DFT results

| crystal | symmetry | case | theory | result |
|---|---|---|---|---|
| MgTi₂Pt₂ | Immm | on the lattice of MgSc2Pt2 | PBEsol+DMFT | highest long-lived on-site d-electron moment in the paramagnetic (PM) phase 0.522 μ_B; instantaneous d-shell moment (maximum over sites) 1.702 μ_B; quasiparticle mass enhancement factor m*/m_b 1.476 |
| TiTaRuAl₅ | P4/mmm | - | PBEsol+DMFT | highest long-lived on-site d-electron moment in the paramagnetic (PM) phase 0.197 μ_B; instantaneous d-shell moment (maximum over sites) 1.617 μ_B; quasiparticle mass enhancement factor m*/m_b 1.116 |
| SrCuO₆I | P312 | +0.75% uniaxial strain along [1-100] | PBEsol+DMFT | highest long-lived on-site d-electron moment in the paramagnetic (PM) phase 1.574 μ_B; instantaneous d-shell moment (maximum over sites) 1.666 μ_B |
| MoGeO₂ | R3̄m | -3% uniaxial strain along [11-20], other dimensions held | PBEsol+DMFT | highest long-lived on-site d-electron moment in the paramagnetic (PM) phase 0.118 μ_B; instantaneous d-shell moment (maximum over sites) 1.623 μ_B; quasiparticle mass enhancement factor m*/m_b 1.109 |
| PtPdAgGa | Cmm2 | - | PBEsol+DMFT | highest long-lived on-site d-electron moment in the paramagnetic (PM) phase 0.013 μ_B; instantaneous d-shell moment (maximum over sites) 0.672 μ_B; quasiparticle mass enhancement factor m*/m_b 1.007 |
| NbAs | I4₁md | +2.4% biaxial strain in the (100) plane | PBEsol+DMFT | highest long-lived on-site d-electron moment in the paramagnetic (PM) phase 0.046 μ_B; instantaneous d-shell moment (maximum over sites) 1.737 μ_B; quasiparticle mass enhancement factor m*/m_b 1.101 |
| BaRu₂P₂ | Fmmm | - | PBEsol+DMFT | highest long-lived on-site d-electron moment in the paramagnetic (PM) phase 0.034 μ_B; instantaneous d-shell moment (maximum over sites) 1.436 μ_B; quasiparticle mass enhancement factor m*/m_b 1.091 |
| ScTi₅ | P6̄2m | - | PBEsol+DMFT | highest long-lived on-site d-electron moment in the paramagnetic (PM) phase 0.165 μ_B; instantaneous d-shell moment (maximum over sites) 1.687 μ_B; quasiparticle mass enhancement factor m*/m_b 1.205 |